Computed values

When TiSbP3 [Pm, No. 6] is calculated with hybrid DFT (HSE06) (remark: doubtful: the cell and its end members may not have kept one structure), the E_mix (ref. TiP4 and TiSb4, both Cmmm) is 57.25 meV/atom.